## AuNCO (P21/m)
rev-vdW-DF2 results
min. optical phonon freq. at Γ (imag. as negative): 54.30 1/cm

## trigonal Ga1 P4 Sb3 (P3m1), at the lattice parameters of In₃GaP₄
PBEsol results
min. optical phonon freq. at Γ (imag. as negative): -54.42 1/cm